DFT (PBEsol) gives hafnium tungsten ruthenium carbide (HfWRuC) (space group P-6m2) (at the lattice parameters of TiWRuC) an electronic density of states near the Fermi level (within about 0.2 eV) of 0.445 states/eV per atom.